At the HISS + one-dimensional multiphonon theory with HSE06 coupling level, a Co-on-Ga substitution (Co<sub>Ga</sub>) in ZnGaInO<sub>4</sub> (P2/m) (no cation disorder, net spin moment per supercell 3 μB in charge state +1 and 4 μB in charge state 0) (remark: the spin is unsure; a lower electronic state was found; other routes probably dominate; such values missed their lab check badly, and real capture can be far faster) shows a σ<sub>p</sub>(T = 300 K) for direct multiphonon capture of a hole at a defect of charge 0 of 2.3e-17 cm². According to transition-state theory with Eckart tunneling on ωB97M-V//ωB97X-D3(BJ), the gas-phase silylation SiH(N(CH3)2)3 + SiH4 → CH3N(CH3)Si(N(CH3)2)(SiH3)N(CH3)CH3 + H2 (remark: not checked against measurements) has a decadic logarithm of the fraction of reactive collisions in the infinite-pressure limit at 100 °C of -44.2, a decadic logarithm of the fraction of reactive collisions in the infinite-pressure limit at 200 °C of -36.0, a decadic logarithm of the fraction of reactive collisions in the infinite-pressure limit at 300 °C of -30.6 and a decadic logarithm of the fraction of reactive collisions in the infinite-pressure limit at 400 °C of -26.7. At the PBE0-D3(BJ)/SMD//B3LYP-D4 level, the aqueous cleavage of the Ga-O bond of Ga(OH)2(H2O)-OGa(OH)2(H2O) (a cluster model of Ga2O3) by HO2⁻ (keeping its O-O bond) (3 further explicit waters, etchant at 1 mol/L, a path on which the metal first binds the new group) (remark: this method missed its lab check; includes the metal's uptake of water; the metal may hold too few waters; forms with a further bridge, which can be much lower, were left out) shows a ΔG<sub>RC</sub> relative to isolated reactants (T = 25 °C) of -54.6 kJ/mol, a ΔG<sub>TS1</sub> relative to the sum of the isolated reactants (Ga–O bond making, T = 25 °C) of -6.9 kJ/mol, a ΔG of the first intermediate (bond unbroken, new non-aqua ligand on the metal) vs. separated reactants at 25 °C of -25.0 kJ/mol, a ΔG‡(TS2, H transfer) measured from the separated reactants at 25 °C of -26.5 kJ/mol, a ΔG of the second intermediate vs. separated reactants (bond intact, new ligand other than H2O on the metal, 25 °C) of -28.1 kJ/mol and a Gibbs free energy of TS3 (2 H transfers) relative to the separated reactants at 25 °C of -27.3 kJ/mol. At the r2SCAN+rVV10 level, P42/nmc tetragonal ZrO<sub>2</sub> containing 3.12% cerium on the metal sites (zero stress, one Zr<sub>31</sub>CeO<sub>64</sub> special quasirandom structure (SQS)) shows a density (ρ) of 6.133 g/cm3 and an effective polar phonon wavenumber of 211 1/cm.